Simulation summary

Y2Tl2SSe3 (P3m1) / vdW-DF (remark: doubtful: it includes the strain energy of another functional's geometry) / formation energy per atom -1.58 eV atom⁻¹
Ti2Rh2Co3Ni (Fmmm) / DFT-r2SCAN / average volume per atom 12.1 Å³/atom
Ta2Li (P21/m) / DFT (LDA) / average volume per atom 16.6 Å³/atom
BaCaCu (P4/nmm) / DFT-r2SCAN / phonon-limited basal-plane resistivity at 300 K 43.67 uOhm cm / phonon contribution to the c-axis resistivity at 300 K 47.86 uOhm cm / λ 0.501 / mean free path of electrons at 300 K 4.611 nm
BeZnI2Br2 (C2) / rVV10 / G_VRH 5.78 GPa / VRH Young's modulus 14.93 GPa / highest zone-center phonon frequency of the computed cell 451.1 1/cm / E_mix (ref. BeZnI4 and BeZnBr4, both I222) 3.404 meV/atom / Voigt-Reuss-Hill Poisson ratio ν_VRH 0.292
ordered Zr0.5Ti0.5N (Pmma) / DFT-PBEsol / bulk resistivity at room temperature 22.9 uOhm cm
δ-NbNi3, (010) plane strained biaxially by -0.8% / DFT-r2SCAN (remark: without LO-TO splitting) / ω_max(Γ) 275 1/cm
Al4S2TeSe3 (P1) / DFT-HSE06 / computed electronic band gap 3.26 eV
PdAuIn2 (P-3m1), +3% biaxial strain in the (0001) plane / DFT-HSE06 / computed electronic band gap 0.00 eV
Na3In2GaO6 (P-31m), +1% uniaxial strain along [0001] / DFT-PBEsol / average volume per atom 12.1 Å³/atom
KGaSe2 (C2/c), +2.4% biaxial (001) strain at constant perpendicular cell length / DFT-HSE06 / computed electronic band gap 3.40 eV
B33 NiTi (Cmcm), (001) plane strained biaxially by -0.5% / HSEsol / near-Fermi-level density of states (DOS, window half-width ≈ 0.2 eV) 0.247 states/eV per atom / average Fermi velocity 4.121 10⁵ m/s / total energy per atom referenced to zero strain 0.340 meV/atom / average in-plane stress (tensile positive) -1.114 GPa
ordered W0.8Mo0.2N (P-6m2) / WC / average volume per atom 10.1 Å³/atom
TaMoInC (P-3m1) / MACE-MPA-0 (machine-learned potential) / C44 71.35 GPa / Voigt-Reuss-Hill Poisson ratio ν_VRH 0.300 / longitudinal sound speed in the polycrystalline material 5.055 km/s / transverse wave speed cT in a polycrystalline solid 2.702 km/s / ΘD (elastic) 362.2 K
Sr3Lu4O9 (R3) / SevenNet-0 (machine-learned potential) / B0 116 GPa
Hf2Ti2C (P-3m1) / WC / near-Fermi-level density of states (DOS, window half-width ≈ 0.2 eV) 0.753 states/eV per atom